At the r2SCAN+rVV10 on rev-vdW-DF2 geometries level, an ordered monolayer of the thiol C4H10S (R-SH → RS* + ½ H2, R = butyl) on bare (0001)-oriented cobalt surface (3.81 × 10¹⁴ molecules/cm², 1 per cell) (remark: not checked against measurements; uncertain by about 0.2 μB) shows a change in the ferromagnetic slab's spin moment on coating of 0.1 μB per molecule.